Simulation summary

With hybrid DFT (HSE06), we obtain for Hg2 Mo1 P2 S2 (space group P3m1) a computed direct band gap of 0.31 eV.
Calculations on Ba3 Fe2 O9 Te1 (space group P6₃mc) with r2SCAN+U yield a computed direct band gap of 2.84 eV.
With hybrid DFT (HSE06), we obtain for As2 K5 N9 O4 (space group P1) a computed direct band gap of 5.04 eV.
With hybrid DFT (HSE06), we obtain for O6 Pb2 Te1 Zn1 (space group R3̄) a computed direct band gap of 3.66 eV, a density of 9.06 g/cm3 and a formation energy ΔEcp relative to the most competing phases of 51 meV atom⁻¹.
Calculations on Br7 Cr3 S1 (space group P3m1) with r2SCAN+rVV10 yield a computed direct band gap of 1.71 eV.
Calculations on cesium tetrachlorochromate(II) (space group C2/c) with r2SCAN+U yield a computed direct band gap of 1.55 eV.
With DFT (r2SCAN), we obtain for Ba1 Be1 H4 (space group P4₂/nmc) a computed direct band gap of 3.54 eV.
With r2SCAN+U+rVV10, we obtain for Co2(TeO3)Cl2 (space group P21/m) a computed direct band gap of 3.11 eV.
With hybrid DFT (HSE06), we obtain for half-Heusler LuNiBi (space group F-43m) a computed direct band gap of 0.71 eV and a density of 11.42 g/cm3.
With DFT (r2SCAN), we obtain for K2PdS2 (space group Immm) a computed direct band gap of 1.79 eV.
Calculations on Rb₃(OH)₃·2H₂O (space group P1) with r2SCAN+rVV10 yield a computed direct band gap of 4.46 eV.
With hybrid DFT (HSE06), we obtain for Au2 Hg1 S2 (space group P2₁2₁2₁) a computed direct band gap of 1.62 eV.